metal-ferroelectric-metal stack of (111)-oriented Pca2_1 Hf0.5Zr0.5O2 and Rh(111) electrodes at zero bias, 6 cation planes thick, ordered alloy, fcc Rh strained to fit the film, abrupt single-domain model, polarization counted from cubic fluorite, polarized from bottom to top, with one O vacancy just above cation plane 5 from the bottom (by its place in the cubic fluorite), on a site that is threefold in the bulk, one per 45 Å², neutral cell | PBEsol with a finer k-mesh on r2SCAN+rVV10 geometries (remark: not checked against measurements; the defect is spread over several sites) | vacancy formation energy (relative to O2 at 0 K, uncorrected): 4.60 eV
Zn on Al's site near the interface of amorphous Al2O3 on amorphous InGaZn4O7, 5.2 Å into the amorphous Al2O3 from interface 1, at a site bonded to 4 O | r²SCAN (remark: one site in one model; shallow levels aren't counted) | stable charge with the Fermi level at the VBM of amorphous InGaZn4O7: 0.00 e | stable charge with the Fermi level at the CBM of amorphous InGaZn4O7: -1 e
Σ9 (7 7 10)/(-1 -1 14)[1-10] asymmetric tilt grain boundary in bcc Mo | r²SCAN (remark: not checked against measurements) | work of separation: 4.42 J/m²
bare Pt(111), reaction butanal → C4H7O* + H* (by C-H scission), 1.07 nm² cell, gas at 10 Pa | transition-state theory on optB88-vdW//r2SCAN+rVV10 (remark: r2SCAN+rVV10 missed its lab check on sticking probabilities; its electronic state is in doubt) | Arrhenius activation energy of the reaction from the adsorbed state (250 °C): 0.11 eV | log10 of the rate constant of the reaction from the adsorbed state in s⁻¹ (250 °C): 11.4 | log10 of the reverse rate constant in s⁻¹ (250 °C): 2.7 | log10 of the reaction probability per collision (250 °C): -0.8
wurtzite GaN with Zn on 6.25% of the cation sites and Mo on 2.08% of the cation sites, stress-free, one quasi-random Ga44Zn3MoN48 cell | DFT-LDA (remark: not checked against measurements) | longitudinal sound speed along c at open circuit: 7.85 km/s
polar orthorhombic (Pca21) ZrO2 with In on 6.25% of the cation sites and compensating vacancies on 1.56% of the O sites, (001) film at +2% biaxial strain, one quasi-random Zr30In2O63 cell, single domain, axis 1 the long one and 3 along the polarization as counted from fluorite | DFT-LDA (remark: not checked against measurements) | piezoelectric constant e33: -2.02 C/m² | piezoelectric constant e31: -1.99 C/m² | piezoelectric constant e32: -1.66 C/m² | piezoelectric constant e15: -0.31 C/m² | piezoelectric constant e24: 0.60 C/m²
4-layer stack of InSe in AbbA BccB CaaC AbbA stacking, sites lettered from the bottom, anions in capitals, doped by two symmetric gates, carriers at 300 K, atoms held fixed | rev-vdW-DF2 with spin-orbit coupling (remark: not checked against measurements) | share of the carriers on layer 3 from the bottom with 1×10¹³ electrons per cm²: 0.27 | share of the carriers on layer 4 from the bottom with 1×10¹³ electrons per cm²: 0.24 | share of the carriers on layer 1 from the bottom with 3×10¹³ electrons per cm²: 0.25 | share of the carriers on layer 2 from the bottom with 3×10¹³ electrons per cm²: 0.24 | share of the carriers on layer 3 from the bottom with 3×10¹³ electrons per cm²: 0.25 | share of the carriers on layer 4 from the bottom with 3×10¹³ electrons per cm²: 0.26
bare Co(0001), reaction AcOH → C2H3O2* + H* (by C-H scission; AcOH = acetic acid), 0.84 nm² cell, gas at 10 Pa | transition-state theory on rev-vdW-DF2//r2SCAN+rVV10 (remark: this method missed its lab check on sticking probabilities; assumes that the H is carried off; with estimated vibrations) | log10 of the net rate per site in s⁻¹, ignoring competing reactions (150 °C): -0.1 | log10 of the net rate per site in s⁻¹, ignoring competing reactions (250 °C): -0.1 | log10 of the net rate per site in s⁻¹, ignoring competing reactions (350 °C): 0.0 | log10 of the net rate per site in s⁻¹, ignoring competing reactions (450 °C): 0.1
low-density non-crystalline InGaZnO4 (mass density 5.53 g/cm³), Ga atom (bonded to 6 O; to 5 O without the defect; 2.49 Å from the defect) at interstitial H (charge -1; as a hydroxyl; nearest metals Ga at 2.4 Å, Ga at 2.5 Å, Zn at 2.5 Å, Zn at 2.7 Å and In at 2.9 Å) | HSE06 on r2SCAN geometries (remark: such values missed their lab check; a learned potential made the glass; metals trap two of the electrons, and in HSE06 such forms are almost never as stable as charge +1; includes a lasting rearrangement of the glass) | quadrupole coupling C_Q of ⁷¹Ga: 18.0 MHz
H_S in free-standing monolayer GaS | r2SCAN+rVV10 (remark: not checked against measurements) | formation energy when neutral (from H2 gas and α-S): 3.40 eV
fluorinated bixbyite Y2O3(111), with 3.1 F per nm², reaction Y* + 3 F* + HCl(g) → Y vacancy + YF2Cl(g) + HF(g) at a top Y atom (originally bonded to 3 O and 3 F), 1.94 nm² cell | rev-vdW-DF2//r2SCAN+rVV10 (remark: r2SCAN+rVV10 missed its lab check on which materials etch) | overall reaction energy per atom removed: 7.93 eV
W(CO)6 adsorbed at the bare (010) face of β-Ga2O3, coverage 0.73 per nm², intact | RPBE-D3//r2SCAN+rVV10 (remark: not checked against measurements; the surface is metastable, as it has a lower form) | adsorption energy (negative if bound): -0.71 eV
cyclo[C(CH2CH3)(SiCl2)CHCHCHCH] adsorbed on Si-terminated NiSi2(111) | rev-vdW-DF2 | net Bader charge on the adsorbate: -1.15 e | work function change on adsorption (one adsorbate per 1.54 nm²): -0.20 eV | highest harmonic wavenumber of the adsorbate: 3095 cm-1
dissociative electron attachment to gas-phase Ir(CO)(NO) forming NO⁻ and Ir(CO) | B2GP-PLYP-D3(BJ)//ωB97X-D3(BJ) (remark: not checked against measurements) | thermochemical threshold energy at 0 K: 2.95 eV
Si-O bond-breaking reaction between H2O and Si(OCH2CH3)3-OCH2CH3 in liquid water, 3 further explicit waters, in pure water, associative path | r2SCAN-D4/SMD//B3LYP-D4 (remark: this method missed its lab check) | Gibbs energy barrier at 25 °C (largest rise from the reactants or any minimum reached first): 87.2 kJ/mol | log10 of the Eyring rate per bond in s⁻¹ (25 °C, in pure water): -2.5
polar orthorhombic (Pca21) ZrO2 with Sr on 3.12% of the cation sites and compensating vacancies on 1.56% of the O sites, (001) film at -2% biaxial strain, one quasi-random Zr31SrO63 cell, uniform polarization reversal with the polar and spacer layers swapping roles | GGA-PBEsol (remark: the same calculation in r2SCAN+rVV10 missed its lab check; real films switch at far lower fields) | intrinsic coercive field from the path's steepest slope (forward): 8.6 MV/cm | intrinsic coercive field from the path's steepest slope (backward): 6.8 MV/cm
reaction Cu(dmap)2* → Cu(dmap)* + dmap* on Al-terminated θ-CuAl2(001) precovered with 5.5 CH3 per nm², 1.83 nm² cell, dmap: 1-dimethylamino-2-propoxide | rev-vdW-DF2 (remark: the surface itself rearranges; the layer rearranges into a higher form than its reference, and a lower one may exist) | Cu-O distance in the transition state (breaking bond): 2.86 Å | magnitude of the transition state's imaginary frequency (rigid slab): 46 cm-1 | net Bader charge on the adsorbate in the transition state: -2.13 e | zero-point correction to the forward barrier: -0.01 eV
RuAl in Pm-3m, in tension along [111], other stresses relaxed | r²SCAN (remark: run without spin, though a magnetic state lies lower at the highest stress; past the first instability in r2SCAN) | true tensile stress (at 30% tensile strain): 24.0 GPa
gas-phase reaction ZrF4 + H2O → ZrF3(OH) + HF | transition-state theory on ωB97M(2)//PBE0-D3(BJ) (remark: not checked against measurements; the saddle lies below the separated products; the barrier from the reactants' complex may be much higher) | log10 of the rate per molecule in s⁻¹ under 100 Pa of the co-reactant (200 °C): 2.2 | log10 of the rate per molecule in s⁻¹ under 100 Pa of the co-reactant (300 °C): 2.4 | log10 of the rate per molecule in s⁻¹ under 100 Pa of the co-reactant (400 °C): 2.6
a Ga dangling bond (backed by two As and one O) near the interface of Al2O3 on cation-terminated In0.5Ga0.5As(001), 0.5 Å into the In0.5Ga0.5As from interface 1, the upper cation-terminated (001) face of In0.5Ga0.5As against Al2O3, total charge +1, reaction: Ga-H + H on an anion → bare Ga + H2 | HSE (remark: one path at one site in one model; not checked against measurements) | forward barrier: 0.78 eV | reverse barrier: 0.18 eV | reaction energy (final less initial state): 0.60 eV
tungsten disilicide, [1-10] step on the (110) surface, C11b structure, unreconstructed, one layer high, from the vicinal (2 2 -1) surface with terraces 15.6 Å wide, lowest-energy edge termination in PBEsol at midway chemical potentials, whose least coordinated atom is Si with 5 neighbours, with 1 more Si atom per period than the crystal and its terraces would have | LDA on rescaled PBEsol geometries (remark: rough, as it depends on the slab's thickness; such dipoles came out smaller than the few measured ones) | step dipole moment per period (positive if it lowers the work function): -0.009 D
ruthenium in P63/mmc, No. 194, substitutional Se solute on the Ru site at a coherent (10-12) twin boundary | RPBE on r2SCAN geometries (remark: not checked against measurements; the reference site may not be converged) | segregation energy (on the tighter site in the fault plane, negative if bound): -1.021 eV
gaseous Sn(OMe)3, name: trimethoxotin | ωB97M-V//ωB97X-D3(BJ) (remark: not checked against measurements) | vertical ionization energy: 8.55 eV | adiabatic ionization energy: 7.63 eV | vertical electron affinity: 2.29 eV | adiabatic electron affinity: 3.13 eV | anion vertical detachment energy: 3.73 eV
Si0.5Ge0.5(100)-(2×1), with one H on each dimer atom, band of the Si-H stretch of SiH bonded to two Ge and Si (mixed with the Si-H stretch of SiH bonded to Ge and two Si; 2 modes per cell), 1.2 nm² cell | rev-vdW-DF2 (remark: not checked against measurements; one random arrangement of the alloy) | infrared intensity (per cell, field normal to the surface): 72 km/mol